{"formula": "ordered Cs0.25Rb0.75Au", "sg": "P4/mmm, #123", "case": "P4/mmm order with 50% unlike pairs", "xc": "DFT (LDA)", "energy relative to the Im-3m order [meV/atom]": -2.104}